{"compound": "Hf2 N4 Si1", "space_group": "P2_1/c", "method": "r2SCAN meta-GGA", "formation energy [eV/atom]": -1.54}
{"compound": "SrCoO2F", "space_group": "P4/nmm", "method": "r2SCAN+U", "formation energy [eV/atom]": -2.47}
{"compound": "B3 Zr5", "space_group": "R-3m", "method": "r2SCAN meta-GGA", "formation energy [eV/atom]": -0.56}
{"compound": "Mn2 O7 W1", "space_group": "P2_1/c", "method": "r2SCAN+U+rVV10", "formation energy [eV/atom]": -1.92}